First-principles data

Q: What does HSE06 give for tetragonal magnesium zinc beryllium telluride (MgZn$_{2}$BeTe$_{4}$) [I$\bar{4}$]?
A: The complexity factor of the holes in HSE06 is 1.0, the hole mass in HSE06, in the lightest direction is 0.55 mₑ, the hole mass in HSE06, in the heaviest direction is 0.59 mₑ, the least vertical distance from the holes' band to the next, near its edge, in HSE06 is 0.04 eV, the assured complexity factor of the holes in HSE06 is 1.0 and the assured density-of-states mass of the holes in HSE06 is 0.56 mₑ.

Q: What does HSE06 give for tetragonal strontium beryllium phosphide (SrBe$_{2}$P$_{2}$) [I4/mmm]?
A: The complexity factor of the holes in HSE06 is 2.1, the hole mass in HSE06, in the lightest direction is 0.31 mₑ, the hole mass in HSE06, in the heaviest direction is 1.68 mₑ, the least vertical distance from the holes' band to the next, near its edge, in HSE06 is 0.05 eV, the assured complexity factor of the holes in HSE06 is 2.1 and the assured density-of-states mass of the holes in HSE06 is 0.70 mₑ.

Task: estimate the HSE06 result for galena (PbS) [Fm-3m].
Answer: complexity factor of the holes in HSE06 3.6, hole mass in HSE06, in the lightest direction 0.10 mₑ, hole mass in HSE06, in the heaviest direction 0.10 mₑ, least vertical distance from the holes' band to the next, near its edge, in HSE06 2.05 eV, assured complexity factor of the holes in HSE06 3.6 and assured density-of-states mass of the holes in HSE06 0.24 mₑ

Task: estimate the HSE06 result for CdBeSe2 [Pna21].
Answer: complexity factor of the holes in HSE06 0.9, hole mass in HSE06, in the lightest direction 0.46 mₑ, hole mass in HSE06, in the heaviest direction 1.28 mₑ, least vertical distance from the holes' band to the next, near its edge, in HSE06 0.04 eV, assured complexity factor of the holes in HSE06 0.9 and assured density-of-states mass of the holes in HSE06 0.67 mₑ

Q: What does HSE06 give for tetragonal BaMgSbF [P4/nmm]?
A: The complexity factor of the holes in HSE06 is 2.8, the hole mass in HSE06, in the lightest direction is 0.39 mₑ, the least vertical distance from the holes' band to the next, near its edge, in HSE06 is 0.26 eV, the assured complexity factor of the holes in HSE06 is 2.8 and the assured density-of-states mass of the holes in HSE06 is 1.16 mₑ.

Task: estimate the HSE06 result for monoclinic MgPH [C2].
Answer: complexity factor of the holes in HSE06 3.8, hole mass in HSE06, in the lightest direction 0.48 mₑ, least vertical distance from the holes' band to the next, near its edge, in HSE06 0.04 eV, assured complexity factor of the holes in HSE06 3.8 and assured density-of-states mass of the holes in HSE06 2.06 mₑ

Task: estimate the HSE06 result for cubic indium aluminum phosphide (InAl$_{3}$P$_{4}$) [P$\bar{4}$3m].
Answer: complexity factor of the holes in HSE06 3.0, hole mass in HSE06, in the lightest direction 0.74 mₑ, hole mass in HSE06, in the heaviest direction 0.74 mₑ, least vertical distance from the holes' band to the next, near its edge, in HSE06 0.00 eV, assured complexity factor of the holes in HSE06 3.0 and assured density-of-states mass of the holes in HSE06 1.55 mₑ

Q: What does HSE06 give for tetragonal magnesium zinc telluride (MgZnTe$_{2}$) [I$\bar{4}$2d]?
A: The complexity factor of the holes in HSE06 is 1.6, the hole mass in HSE06, in the lightest direction is 0.63 mₑ, the hole mass in HSE06, in the heaviest direction is 0.64 mₑ, the least vertical distance from the holes' band to the next, near its edge, in HSE06 is 0.01 eV, the assured complexity factor of the holes in HSE06 is 1.6 and the assured density-of-states mass of the holes in HSE06 is 0.85 mₑ.

Q: What does HSE06 give for Zn3BeSe4 [P-4m2]?
A: The complexity factor of the holes in HSE06 is 0.8, the hole mass in HSE06, in the lightest direction is 0.53 mₑ, the hole mass in HSE06, in the heaviest direction is 0.77 mₑ, the least vertical distance from the holes' band to the next, near its edge, in HSE06 is 0.09 eV, the assured complexity factor of the holes in HSE06 is 0.8 and the assured density-of-states mass of the holes in HSE06 is 0.50 mₑ.

Task: estimate the HSE06 result for tetragonal CuAlSi$_{2}$P$_{4}$ [I$\bar{4}$].
Answer: complexity factor of the holes in HSE06 2.4, hole mass in HSE06, in the lightest direction 0.50 mₑ, hole mass in HSE06, in the heaviest direction 0.56 mₑ, least vertical distance from the holes' band to the next, near its edge, in HSE06 0.02 eV, assured complexity factor of the holes in HSE06 2.4 and assured density-of-states mass of the holes in HSE06 0.96 mₑ

Task: estimate the HSE06 result for tetragonal Cu$_{2}$BeGeS$_{4}$ [I$\bar{4}$].
Answer: complexity factor of the holes in HSE06 1.0, hole mass in HSE06, in the lightest direction 0.64 mₑ, hole mass in HSE06, in the heaviest direction 0.89 mₑ, least vertical distance from the holes' band to the next, near its edge, in HSE06 0.10 eV, assured complexity factor of the holes in HSE06 1.0 and assured density-of-states mass of the holes in HSE06 0.77 mₑ

Q: What does HSE06 give for monoclinic cadmium zinc beryllium telluride (CdZnBe$_{2}$Te$_{4}$) [P2$_{1}$]?
A: The complexity factor of the holes in HSE06 is 0.9, the hole mass in HSE06, in the lightest direction is 0.33 mₑ, the hole mass in HSE06, in the heaviest direction is 0.97 mₑ, the least vertical distance from the holes' band to the next, near its edge, in HSE06 is 0.08 eV, the assured complexity factor of the holes in HSE06 is 0.9 and the assured density-of-states mass of the holes in HSE06 is 0.43 mₑ.

Task: estimate the HSE06 result for CaDy2Se4 [P2/m] (remark: without spin-orbit coupling).
Answer: complexity factor of the holes in HSE06 1.3, hole mass in HSE06, in the lightest direction 0.60 mₑ, hole mass in HSE06, in the heaviest direction 1.10 mₑ, least vertical distance from the holes' band to the next, near its edge, in HSE06 0.03 eV, assured complexity factor of the holes in HSE06 1.3 and assured density-of-states mass of the holes in HSE06 1.00 mₑ

Q: What does HSE06 give for MgBeTe2 [I-42d]?
A: The complexity factor of the holes in HSE06 is 1.1, the hole mass in HSE06, in the lightest direction is 0.56 mₑ, the hole mass in HSE06, in the heaviest direction is 0.65 mₑ, the least vertical distance from the holes' band to the next, near its edge, in HSE06 is 0.02 eV, the assured complexity factor of the holes in HSE06 is 1.1 and the assured density-of-states mass of the holes in HSE06 is 0.64 mₑ.

Q: What does HSE06 give for Mg2ZnBeTe4 [Pm]?
A: The complexity factor of the holes in HSE06 is 1.9, the hole mass in HSE06, in the lightest direction is 0.31 mₑ, the hole mass in HSE06, in the heaviest direction is 2.43 mₑ, the least vertical distance from the holes' band to the next, near its edge, in HSE06 is 0.10 eV, the assured complexity factor of the holes in HSE06 is 1.9 and the assured density-of-states mass of the holes in HSE06 is 0.95 mₑ.

Task: estimate the HSE06 result for InAlP2 [Cm].
Answer: complexity factor of the holes in HSE06 1.0, hole mass in HSE06, in the lightest direction 0.38 mₑ, hole mass in HSE06, in the heaviest direction 1.29 mₑ, least vertical distance from the holes' band to the next, near its edge, in HSE06 0.05 eV, assured complexity factor of the holes in HSE06 1.0 and assured density-of-states mass of the holes in HSE06 0.70 mₑ

Q: What does HSE06 give for tetragonal AgMgBeAlTe$_{4}$ [I$\bar{4}$]?
A: The complexity factor of the holes in HSE06 is 1.1, the hole mass in HSE06, in the lightest direction is 0.59 mₑ, the hole mass in HSE06, in the heaviest direction is 0.64 mₑ, the least vertical distance from the holes' band to the next, near its edge, in HSE06 is 0.01 eV, the assured complexity factor of the holes in HSE06 is 1.1 and the assured density-of-states mass of the holes in HSE06 is 0.66 mₑ.

Q: What does HSE06 give for monoclinic cadmium aluminum telluride (CdAl$_{2}$Te$_{4}$) [Pc]?
A: The complexity factor of the holes in HSE06 is 0.9, the hole mass in HSE06, in the lightest direction is 0.47 mₑ, the hole mass in HSE06, in the heaviest direction is 1.06 mₑ, the least vertical distance from the holes' band to the next, near its edge, in HSE06 is 0.04 eV, the assured complexity factor of the holes in HSE06 is 0.9 and the assured density-of-states mass of the holes in HSE06 is 0.69 mₑ.

Q: What does HSE06 give for half-Heusler HfIrSb [F$\bar{4}$3m]?
A: The complexity factor of the holes in HSE06 is 2.3, the hole mass in HSE06, in the lightest direction is 0.54 mₑ, the hole mass in HSE06, in the heaviest direction is 0.54 mₑ, the least vertical distance from the holes' band to the next, near its edge, in HSE06 is 0.00 eV, the assured complexity factor of the holes in HSE06 is 2.3 and the assured density-of-states mass of the holes in HSE06 is 0.94 mₑ.

Q: What does HSE06 give for rhombohedral calcium bismuth iodide (Ca$_{2}$BiI) [R$\bar{3}$m]?
A: The complexity factor of the holes in HSE06 is 1.1, the hole mass in HSE06, in the lightest direction is 0.28 mₑ, the hole mass in HSE06, in the heaviest direction is 1.44 mₑ, the least vertical distance from the holes' band to the next, near its edge, in HSE06 is 0.53 eV, the assured complexity factor of the holes in HSE06 is 1.1 and the assured density-of-states mass of the holes in HSE06 is 0.41 mₑ.

Q: What does HSE06 give for tetragonal zinc beryllium selenide (ZnBeSe$_{2}$) [I$\bar{4}$2d]?
A: The complexity factor of the holes in HSE06 is 1.7, the hole mass in HSE06, in the lightest direction is 0.60 mₑ, the hole mass in HSE06, in the heaviest direction is 0.62 mₑ, the least vertical distance from the holes' band to the next, near its edge, in HSE06 is 0.01 eV, the assured complexity factor of the holes in HSE06 is 1.7 and the assured density-of-states mass of the holes in HSE06 is 0.86 mₑ.

Task: estimate the HSE06 result for YInS2 [R-3m].
Answer: complexity factor of the holes in HSE06 1.2, hole mass in HSE06, in the lightest direction 0.16 mₑ, hole mass in HSE06, in the heaviest direction 0.53 mₑ, least vertical distance from the holes' band to the next, near its edge, in HSE06 1.72 eV, assured complexity factor of the holes in HSE06 1.2 and assured density-of-states mass of the holes in HSE06 0.35 mₑ

Q: What does HSE06 give for orthorhombic zinc beryllium selenide (ZnBe$_{3}$Se$_{4}$) [Pmm2]?
A: The complexity factor of the holes in HSE06 is 1.2, the hole mass in HSE06, in the lightest direction is 0.27 mₑ, the hole mass in HSE06, in the heaviest direction is 1.92 mₑ, the least vertical distance from the holes' band to the next, near its edge, in HSE06 is 0.07 eV, the assured complexity factor of the holes in HSE06 is 1.2 and the assured density-of-states mass of the holes in HSE06 is 0.61 mₑ.

Task: estimate the HSE06 result for MgZnBe2Te4 [I-4].
Answer: complexity factor of the holes in HSE06 1.7, hole mass in HSE06, in the lightest direction 0.51 mₑ, hole mass in HSE06, in the heaviest direction 0.51 mₑ, least vertical distance from the holes' band to the next, near its edge, in HSE06 0.01 eV, assured complexity factor of the holes in HSE06 1.7 and assured density-of-states mass of the holes in HSE06 0.72 mₑ

Task: estimate the HSE06 result for Be3WN4 [I-42m].
Answer: complexity factor of the holes in HSE06 2.2, hole mass in HSE06, in the lightest direction 0.72 mₑ, hole mass in HSE06, in the heaviest direction 1.17 mₑ, least vertical distance from the holes' band to the next, near its edge, in HSE06 0.15 eV, assured complexity factor of the holes in HSE06 2.2 and assured density-of-states mass of the holes in HSE06 1.65 mₑ

Q: What does HSE06 give for tetragonal magnesium cadmium beryllium telluride (MgCdBe$_{2}$Te$_{4}$) [I$\bar{4}$2m]?
A: The complexity factor of the holes in HSE06 is 0.8, the hole mass in HSE06, in the lightest direction is 0.35 mₑ, the hole mass in HSE06, in the heaviest direction is 0.68 mₑ, the least vertical distance from the holes' band to the next, near its edge, in HSE06 is 0.18 eV, the assured complexity factor of the holes in HSE06 is 0.8 and the assured density-of-states mass of the holes in HSE06 is 0.37 mₑ.

Q: What does HSE06 give for rhombohedral Tl$_{3}$SbS$_{3}$ [R3m]?
A: The complexity factor of the holes in HSE06 is 3.8, the hole mass in HSE06, in the lightest direction is 0.57 mₑ, the hole mass in HSE06, in the heaviest direction is 0.63 mₑ, the least vertical distance from the holes' band to the next, near its edge, in HSE06 is 0.18 eV, the assured complexity factor of the holes in HSE06 is 3.8 and the assured density-of-states mass of the holes in HSE06 is 1.44 mₑ.

Q: What does HSE06 give for orthorhombic copper mercury aluminum telluride (CuHg$_{2}$AlTe$_{4}$) [Pmn2$_{1}$]?
A: The complexity factor of the holes in HSE06 is 0.9, the hole mass in HSE06, in the lightest direction is 0.24 mₑ, the hole mass in HSE06, in the heaviest direction is 0.87 mₑ, the least vertical distance from the holes' band to the next, near its edge, in HSE06 is 0.04 eV, the assured complexity factor of the holes in HSE06 is 0.9 and the assured density-of-states mass of the holes in HSE06 is 0.37 mₑ.

Task: estimate the HSE06 result for CdBeS2 [I-42d].
Answer: complexity factor of the holes in HSE06 1.0, hole mass in HSE06, in the lightest direction 0.73 mₑ, hole mass in HSE06, in the heaviest direction 0.89 mₑ, least vertical distance from the holes' band to the next, near its edge, in HSE06 0.07 eV, assured complexity factor of the holes in HSE06 1.0 and assured density-of-states mass of the holes in HSE06 0.85 mₑ

Q: What does HSE06 give for monoclinic Ag$_{2}$Ga$_{2}$Te$_{3}$Se [C2]?
A: The complexity factor of the holes in HSE06 is 0.9, the hole mass in HSE06, in the lightest direction is 0.25 mₑ, the hole mass in HSE06, in the heaviest direction is 0.59 mₑ, the least vertical distance from the holes' band to the next, near its edge, in HSE06 is 0.12 eV, the assured complexity factor of the holes in HSE06 is 0.9 and the assured density-of-states mass of the holes in HSE06 is 0.35 mₑ.

Task: estimate the HSE06 result for chalcopyrite silver aluminum ditelluride.
Answer: complexity factor of the holes in HSE06 0.9, hole mass in HSE06, in the lightest direction 0.36 mₑ, hole mass in HSE06, in the heaviest direction 0.64 mₑ, least vertical distance from the holes' band to the next, near its edge, in HSE06 0.10 eV, assured complexity factor of the holes in HSE06 0.9 and assured density-of-states mass of the holes in HSE06 0.47 mₑ

Task: estimate the HSE06 result for defect chalcopyrite zinc aluminum telluride.
Answer: complexity factor of the holes in HSE06 1.2, hole mass in HSE06, in the lightest direction 0.65 mₑ, hole mass in HSE06, in the heaviest direction 0.65 mₑ, least vertical distance from the holes' band to the next, near its edge, in HSE06 0.03 eV, assured complexity factor of the holes in HSE06 1.2 and assured density-of-states mass of the holes in HSE06 0.72 mₑ